We ran DFT-HSE06 on CsY3Hf2O9 (cesium yttrium hafnium oxide) [No. 166] and found that its computed bandgap energy is 4.28 eV. We ran DFT-HSE06 on cesium thioantimonate(V) (Cs3SbS4) [No. 62] and found that its computed bandgap energy is 3.41 eV. When LiLa3Mg2Ag3As6 [P31m] is calculated with DFT-r2SCAN, the computed bandgap energy is 0.00 eV. When cadmium metastannate (CdSnO3) [No. 161] is calculated with DFT-HSE06, the computed bandgap energy is 2.47 eV. When CdSnO3 (perovskite) is measured, the band gap is 3.0 eV. When NbVO5 (niobium vanadium oxide) [No. 85] is calculated with DFT-HSE06, the computed bandgap energy is 3.31 eV. When langasite-type strontium gallogermanate is calculated with DFT-r2SCAN, the computed bandgap energy is 3.33 eV. When AgMg6GaSe8 (silver magnesium gallium selenide) [No. 8] is calculated with DFT-HSE06, the computed bandgap energy is 1.91 eV. When ZnAlSbTe [Pmn21] is calculated with DFT-HSE06, the computed bandgap energy is 2.18 eV. We ran DFT-HSE06 on NaAlSe2 (sodium aluminum selenide) [No. 122] and found that its computed bandgap energy is 3.68 eV. We ran DFT-r2SCAN on Si6B15N14 [No. 147] and found that its computed bandgap energy is 0.41 eV. When rubidium auride (RbAu) [No. 63] is calculated with DFT-HSE06, the computed bandgap energy is 0.30 eV. We ran DD-RSH-CAM with spin-orbit coupling on Li2HgSiO4 [No. 7] and found that its computed bandgap energy is 4.79 eV. We ran DFT-HSE06 on Ba2Y2O5 [Pnma] and found that its computed bandgap energy is 4.05 eV. We ran DFT-HSE06 on GaGeSe [No. 166] and found that its computed bandgap energy is 0.94 eV. When Cs4Ca3As2S2 [No. 66] is calculated with HSE06+D3, the computed bandgap energy is 2.70 eV. When Zr2AsTe2 [No. 166] is calculated with DFT-r2SCAN, the computed bandgap energy is 0.00 eV. We ran DFT-HSE06 on MoAs23Te12Se24 [P1] and found that its computed bandgap energy is 0.76 eV. When Pb3Pt2Sn3O16 (lead platinum tin oxide) [No. 3] is calculated with HSEsol, the computed bandgap energy is 1.49 eV. When TlSr2Nb3O10 [P4/mmm] is calculated with r2SCANh, the computed bandgap energy is 2.73 eV. We ran r2SCAN+U on RhTiCl6 [C2] and found that its computed bandgap energy is 1.52 eV. We ran DFT-HSE06 on RhBO3 [No. 167] and found that its computed bandgap energy is 3.14 eV. When Rb3MgAu10 intermetallic [No. 65] is calculated with DFT-r2SCAN, the computed bandgap energy is 0.00 eV. We ran HSE06+D3 on Ru5Os3PdPt intermetallic [No. 166] and found that its computed bandgap energy is 0.00 eV. We ran r2SCANh on Pt31GeS32 [No. 8] and found that its computed bandgap energy is 0.84 eV.